r2SCAN meta-GGA predicts that an O atom (of a hydroxyl; neighbours Zn at 2.00 Å (which has 3 O), Zn at 2.04 Å (5 O); H at 0.968 Å; 0.97 Å from the defect) at interstitial H (charge -1; as a hydroxyl; nearest metals Zn at 2.5 Å, Zn at 2.5 Å, Zn at 3.2 Å, Ga at 3.6 Å and In at 3.6 Å) in amorphous InGaZnO4 with a low mass density of 4.75 g cm⁻³ (remark: such values missed their lab check; a learned potential made the glass; metals trap two of the electrons, and in HSE06 such forms are almost never as stable as charge +1) has a C_Q(¹⁷O) of -6.89 MHz and a ηQ of 0.35.